- α-quartz SiO2(0001) slab with geminal silanols at 9.7 per nm², band of the Si-O stretch of OH bonded to Si (the lower in wavenumber of 2 such; one mode per cell) at the reacting site after the step O-H* + SiMe3(NMe2) → O-SiMe3* + HNMe2, simulation cell of 1.4 nm²: r²SCAN+rVV10 (remark: the product may have lower forms) mean length of the stretching bonds 1.616 Å, Cartesian force constant between the bond's two atoms (along the bond) 27.6 eV/Å²